Simulation summary

According to ωB97M-V//ωB97X-D3(BJ), the gas-phase reaction SiH2(SH)⁻ → SiH2⁻ + SH (remark: not checked against measurements) has a dissociation energy D_0 of 3.56 eV.
At the ωB97M-V//ωB97X-D3(BJ) level, loss of Cl⁻ from gaseous SnF2Cl2⁻ to give SnF2Cl (remark: not checked against measurements) shows a dissociation energy D_0 of 2.52 eV.
According to ωB97M-V//ωB97X-D3(BJ), the gas-phase dissociation AlH2(tBu)⁺ → AlH2 + tBu⁺ (remark: not checked against measurements) has a dissociation energy D_0 of 1.53 eV.
At the ωB97M-V//ωB97X-D3(BJ) level, the gas-phase dissociation CuH(vtms)⁻ → CuH⁻ + SiMe3(vinyl) (vtms: vinyltrimethylsilane) (remark: not checked against measurements) shows a dissociation energy D_0 of 1.29 eV.
At the ωB97M-V//ωB97X-D3(BJ) level, the gas-phase dissociation AlMe2(hfac)⁻ → AlMe2⁻ + hfac (hfac: hexafluoroacetylacetonato) (remark: not checked against measurements) shows a dissociation energy D_0 of 7.44 eV.
At the ωB97M-V//ωB97X-D3(BJ) level, the dissociation of gas-phase HfF3Cl⁺ into HfF2Cl⁺ and F (remark: not checked against measurements) shows a dissociation energy D_0 of 2.78 eV.
According to ωB97M-V//ωB97X-D3(BJ), bond cleavage in isolated WF⁻ to give W + F⁻ (remark: not checked against measurements; a ground state's spin is unsure) has a dissociation energy D_0 of 3.48 eV.
At the ωB97M-V//ωB97X-D3(BJ) level, the gas-phase dissociation Rh(NO)⁺ → Rh⁺ + NO (remark: not checked against measurements; unsure, as CCSD(T) disagrees; an atom's spin-orbit lowering may be too small) shows a dissociation energy D_0 of 1.55 eV.